Fe2PdNi in P4/mmm, Co substituting for Ni, 12.5% Co | WC | density of states within about 0.4 eV of the Fermi energy 0.807 states/eV per atom | degree of spin polarisation around EF -37.88 % | M_tot per cell 52.07 μ_B | highest spin moment of any atom 2.762 μ_B
trigonal titanium disulfide in P-3m1, No. 164, substitutional As on the S site, substitution level 1/18 | PBE+D3(BJ) | density of states within about 0.4 eV of the Fermi energy 0.296 states/eV per atom
MoSi2 in Fmmm, Nb substituting for Mo, under +0.75% of biaxial strain in the (110) plane, 1 in 9 | PBE | density of states within about 0.4 eV of the Fermi energy 0.181 states/eV per atom
niobium diselenide, substitutional As on the Se site in a sheet, -0.75% in-plane biaxial strain, 12.5% As doping | GFN1-xTB (tight binding) | density of states within about 0.4 eV of the Fermi energy 0.845 states/eV per atom
cubic Cu3 Pt1 in Pm-3m, No. 221, substitutional Ir on the Pt site, substitution level 1/8 | LDA | density of states within about 0.4 eV of the Fermi energy 0.493 states/eV per atom
D023 ZrAl3 in I4/mmm | PBEsol | density of states within about 0.4 eV of the Fermi energy 0.271 states/eV per atom
trigonal In9 La2 Mg1 in P-3m1, No. 164, neutral interstitial Mg, cell size N_atoms = 36 | r2SCAN | density of states within about 0.4 eV of the Fermi energy 0.473 states/eV per atom
tetragonal C1 Si5 in I-4m2, No. 119 | GFN1-xTB (tight binding) | density of states within about 0.4 eV of the Fermi energy 0.085 states/eV per atom